Computed values

## V2SiO4 (Fd-3m), (111) surface
DFT-r2SCAN results
ΔE_ads of oxygen calculated with this attempt's density functional: -2.43 eV